Simulation summary

HSE06 run on Ba2NCl (R-3m) finished: theoretical minimum vertical gap between the valence and conduction bands = 1.89 eV
HSE06 run on Cs2HfF6 (P-3m1) finished: theoretical minimum vertical gap between the valence and conduction bands = 9.59 eV
r²SCAN+rVV10 run on RuCsO3 (P6_3/mmc) finished: theoretical minimum vertical gap between the valence and conduction bands = 1.17 eV
r²SCAN run on CuRbO (I4_1/amd) finished: theoretical minimum vertical gap between the valence and conduction bands = 1.44 eV